| compound | symmetry | theory | formation energy from the elements [eV/atom] |
|---|---|---|---|
| Ag$_2$HgSnTeSe$_3$ | P1 | DFT-r2SCAN | -0.26 |
| YPd$_6$Si$_4$ | P-6m2 | DFT-r2SCAN | -0.80 |